First-principles data

1. TiTaO4 (space group P2/c), (001) surface, 10.0 Å film: DFT (PBEsol) net magnetic moment μ 0.09 Bohr magnetons per atom
2. TiNiAl2 (space group P4/mmm), (110) surface, 4.0 Å film: MS1 net magnetic moment μ 0.23 Bohr magnetons per atom